Simulation summary

Q: What does DFT-r2SCAN give for Ca2Rh4AuSb3 [P-4m2]?
A: The density of states at the Fermi level with spin-orbit coupling is 0.57 per eV per atom.

Q: What does DFT-r2SCAN give for Y8GaSe4S3 [R-3m] (remark: metallic, and in good metals electrons carry most of the heat)?
A: The Pugh's ductility index (B/G) is 1.61, the v_l is 5.29 km s⁻¹, the transverse acoustic velocity is 3.09 km s⁻¹, the mean acoustic wave velocity is 3.43 km s⁻¹, the Debye temperature T_D is 358 K and the glass limit of κ_lat is 0.78 W m⁻¹ K⁻¹.

Task: estimate the DFT-r2SCAN result for LiPtF5 [C2/c].
Answer: mean net atomic charge of Li from Bader analysis 0.92 e, mean net atomic charge of Pt from Bader analysis 2.08 e and mean net atomic charge of F from Bader analysis -0.60 e

Task: estimate the DFT-r2SCAN result for Cr5B3 [I4/mcm].
Answer: K_0 311 GPa

Task: estimate the DFT-r2SCAN result for Ca2ZnGa3 [Cm].
Answer: real relative permittivity (n² − k²) at 633 nm 8.3 and imaginary part of the relative permittivity at 633 nm 25

Q: What does DFT-r2SCAN give for LuFe6Sn6 [P6/mmm] (remark: metallic, and in good metals electrons carry most of the heat)?
A: The Pugh's ductility index (B/G) is 1.63, the v_l is 4.61 km s⁻¹, the transverse acoustic velocity is 2.68 km s⁻¹, the mean acoustic wave velocity is 2.97 km s⁻¹, the Debye temperature T_D is 342 K and the glass limit of κ_lat is 0.83 W m⁻¹ K⁻¹.

Q: What does r2SCAN+rVV10 give for K2NiVSe4 [Fddd]?
A: The electron density-of-states effective mass is 6.3 m₀, the conduction-band effective DOS at 300 K is 4e+20 cm⁻³, the separation between the lowest conduction band and the next one of the same spin is 0.41 eV, the hole effective mass is 5.0 m₀, the hole density-of-states effective mass is 7.2 m₀ and the N_V (300 K) is 4.9e+20 cm⁻³.

Q: What does DFT-r2SCAN give for Mg3IO6 [R-3]?
A: The electron band mass is 1.50 m₀.

Q: What does DFT-r2SCAN give for Hf2CoCuGe2 [P3m1]?
A: The magnitude of e²qQ/h at the Cu site is 6.67 MHz and the highest nuclear quadrupole resonance frequency of copper is 3.34 MHz.

Q: What does DFT-r2SCAN give for BaCuZn2 [Cmcm] (remark: metallic, and in good metals electrons carry most of the heat)?
A: The Pugh's ductility index (B/G) is 2.48, the v_l is 3.42 km s⁻¹, the transverse acoustic velocity is 1.75 km s⁻¹, the mean acoustic wave velocity is 1.96 km s⁻¹, the Debye temperature T_D is 206 K and the glass limit of κ_lat is 0.48 W m⁻¹ K⁻¹.

Q: What does r2SCAN+rVV10 give for Ba4HgI5 [Immm]?
A: The shortest Ba–Hg distance is 3.41 Å and the shortest Ba–I distance is 3.43 Å.

Task: estimate the DFT-HSE06 result for CuIr5S8 [F-43m].
Answer: largest magnitude of the magnetisation integrated over one Ir-centred atomic sphere 0.89 Bohr magnetons

Q: What does GW (G0W0 from r2SCAN) give for rhombohedral Bi2Se3 [R-3m]?
A: The calculated minimum direct band gap is 0.85 eV, the quasiparticle renormalization factor Z at the VBM is 0.76 and the quasiparticle renormalization factor Z at the CBM is 0.79.
In the lab, it shows a band gap of 0.27 eV (tetradymite, 298 K).

Q: What does DFT-r2SCAN give for W2Ga5 [P4/mbm]?
A: The shear modulus is 75.5 GPa, the elastic modulus (E) is 195 GPa, the ν is 0.29, the mass per unit volume is 10.7 g/cm³, the bulk modulus (K) is 156 GPa and the universal elastic anisotropy index is 0.91.

Task: estimate the DFT-r2SCAN result for SrCu4Si2 [I4/mcm].
Answer: real relative permittivity (n² − k²) at 633 nm 2.2 and imaginary part of the relative permittivity at 633 nm 10

Task: estimate the r2SCAN+rVV10 result for C28H26Si2 [P-1].
Answer: electron effective mass at 14° from the a axis 1.6 m₀ and electron effective mass at 14° from the b axis 6.1 m₀

Q: What does DFT-r2SCAN give for ScRuAuZn [Pmmm]?
A: The magnitude of e²qQ/h at the Ru site is 93.8 MHz, the highest nuclear quadrupole resonance frequency of ruthenium is 28.1 MHz, the V_zz(Zn) is -2.99 ×10²¹ V/m², the EFG asymmetry parameter η at the Zn site is 0.88, the magnitude of e²qQ/h at the Zn site is 8.83 MHz and the highest nuclear quadrupole resonance frequency of zinc is 2.38 MHz.

Q: What does DFT-r2SCAN give for BaSr8Ca4 [I4/m]?
A: The V_zz(Ba) is -1.42 ×10²¹ V/m², the EFG asymmetry parameter η at the Ba site is 0.00, the magnitude of e²qQ/h at the Ba site is 8.10 MHz, the highest nuclear quadrupole resonance frequency of barium is 4.05 MHz, the V_zz(Ca) is -0.39 ×10²¹ V/m² and the EFG asymmetry parameter η at the Ca site is 0.17.

Task: estimate the DFT-r2SCAN result for Y3RhAu2In3 [P-62m].
Answer: optical reflectivity R at 450 nm 44 %, optical reflectivity R at 550 nm 51 %, optical reflectivity R at 633 nm 53 % and optical reflectivity R at 650 nm 51 %

Task: estimate the DFT-r2SCAN result for Na4Pd(PO4)2 [C2/m].
Answer: electron effective mass m_e* at 21° to [101] 3.5 m₀ and b-axis electron effective mass 19 m₀

Task: estimate the r2SCAN+U result for TlBa2Cr2F11 [I4/mmm].
Answer: V_zz(Tl) -3.19 ×10²¹ V/m², EFG asymmetry parameter η at the Tl site 0.00, V_zz(Ba) -3.13 ×10²¹ V/m², EFG asymmetry parameter η at the Ba site 0.00, magnitude of e²qQ/h at the Ba site 17.8 MHz and highest nuclear quadrupole resonance frequency of barium 8.92 MHz

Task: estimate the DFT-r2SCAN result for NbMnNiPt [Pmmm].
Answer: calculated electronic band gap 0.0 eV

Task: estimate the DFT-r2SCAN result for InHfF6 [Fm-3m].
Answer: Neel temperature 68 K, magnetic ordering temperature in the mean-field approximation 92 K, paramagnetic Curie temperature θ_p -92 K and total magnon bandwidth W_mag 48 meV

Task: estimate the DFT-r2SCAN result for Rb6Be8O11 [P-1].
Answer: electron effective mass m_e* at 9° to [110] 0.46 m₀, electron effective mass m_e* at 9° to [1−1−1] 0.53 m₀ and electron effective mass m_e* at 13° to [101] 0.58 m₀

Task: estimate the DFT-r2SCAN result for CrMn6SnN2 [P4/mmm].
Answer: plasma frequency ω_p 2.91 eV, root mean square (RMS) electron velocity on the Fermi surface 3.12 ×10⁵ m/s, interconnect figure of merit ρλ 19.7 ×10⁻¹⁶ Ω m², smallest intraband plasma frequency 2.44 eV, ħω_p (max) 3.12 eV and product of bulk resistivity and mean free path (ρ_0λ) along the optimal axis 17.8 ×10⁻¹⁶ Ω m²

Task: estimate the DFT-HSE06 result for Na3LiFeH6 [R-3m].
Answer: calculated electronic band gap 3.5 eV

Q: What does r2SCAN+rVV10 give for K3HCl2 [Immm]?
A: The mean net atomic charge of K from Bader analysis is 0.83 e, the mean net atomic charge of H from Bader analysis is -0.79 e and the mean net atomic charge of Cl from Bader analysis is -0.85 e.

Task: estimate the r2SCAN with spin–orbit coupling result for Rb2MgCdF6 [Fm-3m].
Answer: magnitude of the valence-band spin splitting 0.00 meV, linear-in-k valence-band spin-splitting parameter 0.00 eV Å, magnitude of the conduction-band spin splitting 0.00 meV and conduction-band spin-splitting coefficient α 0.00 eV Å

Q: What does DFT-r2SCAN give for WMoB [Fmmm]?
A: The CIELAB lightness is 78, the colour parameter a* is -1, the CIELAB b* (+ yellow, − blue) is 0.00 and the CIELAB chroma C* is 1.

Q: What does DFT-r2SCAN give for CaIr4Ge6 [I-42m]?
A: The avg. Im ε_inter for λ from 800 to 2500 nm is 10.

Task: estimate the DFT-r2SCAN result for La3Ni3Si2 [Pnma].
Answer: lanthanum 5d occupation number per atom 2.3, normalized first moment of the occupied La 5d projected density of states about E_F -2.32 eV, lanthanum 4f occupation number per atom 0.2, normalized first moment of the occupied La 4f projected density of states about E_F -1.78 eV, nickel 3d occupation number per atom 8.8 and normalized first moment of the occupied Ni 3d projected density of states about E_F -2.31 eV

Task: estimate the DFT-r2SCAN result for SrAu2Zn4 [P4_2/mnm].
Answer: optical reflectivity R at 450 nm 64 %, optical reflectivity R at 550 nm 67 %, optical reflectivity R at 633 nm 67 % and optical reflectivity R at 650 nm 67 %